DFT results

| Compound | Space group | Case | Method | Result | experiment |
|---|---|---|---|---|---|
| Zn2AsBr | - | two-dimensional crystal | PBE+D3(BJ) | ionization energy 4.2 eV | - |
| tetragonal WSi2 | I4/mmm, no. 139 | - | PET-MAD-S 1.6 (machine-learned potential) | formation energy -0.3 eV per atom | formation enthalpy -22.2 kcal/mol (298 K, listed as formation energy) |
| KLaHf2O6 | P4/mmm | - | PBEsol | volume 14 Å³ per atom | - |
| WTe2 | - | sheet | PBEsol | electron affinity 3.6 eV | - |